DFT results

compound & space group & system & method & remark & result \\
\hline
tetragonal ordered BaHf0.5Zr0.5O3 & P4/mmm & - & DFT-PBE & - & lattice constant a 5.966 Å; lattice constant c 4.218 Å; density 7.082 g/cm³; mean distance to the nearest neighbour 2.278 Å; mean distance from Ba to its 12 nearest neighbours 2.983 Å \\
Si7C & R3 & As substituting for C, 1 in 4 & TPSS & - & density of states within about 0.4 eV of the Fermi level 0.184 states/eV per atom \\
hafnium(IV) oxide & - & (001)-oriented film, around 10 angstroms thick, outermost oxygen swapped out for sulfur & DFT-PBEsol & - & ionization potential 7.01 eV \\
trigonal ordered Zr0.5Ti0.5S2 & P-3m1 & S_i^×, supercell of 24 atoms & r2SCAN+D3(BJ)-ATM & - & calculated gap between filled and empty levels 0.000 eV \\
tetragonal InGa3Al2N6 & P-4m2 & Cd_In, substituted fraction x = 1/4 & PET-OMat-S (machine-learned potential) & - & substitution energy 1.53 eV \\
monoclinic IrPt (100) & C2/m & film thickness 9.0 Å & DFT-PBE & - & surface energy 1.81 J/m2 \\
rhombohedral ordered In0.5Ga0.5P0.25As0.75 & R3m & Ge_As (next to 1 Ga and 3 In), 8.33% Ge-doped & DFT (LDA) & doubtful: the moment doesn't fit the electron count, so bands are partly filled on this k-mesh & net spin moment of the cell 0.623 μB; largest spin moment on one atom 0.192 μB \\
cubic ordered PbTe0.75Se0.25 & Pm-3m & - & MACE-MPA-0 (machine-learned potential) & - & highest zone-centre vibration of the computed cell 73.88 cm⁻¹ \\